Simulation summary

Calculations on the C self-interstitial adjacent to the C self-interstitial (C_{i}–C_{i}) in 4H-silicon carbide (space group P6_3mc) (4H polytype, charge +1, spin 1/2, about Cs symmetry, nucleus: C with 1 C at 1.39 Å and 3 Si at 1.88 to 1.89 Å, 1.39 Å from the atom with the most spin) with PBEsol on HSE06 geometries yield an isotropic ¹³C hyperfine coupling a of 0.35 MHz, an axial ¹³C hyperfine coupling b (A∥ = a + 2b) of 9.78 MHz and a net spin on the atom (in its Voronoi cell) of 0.091 electrons.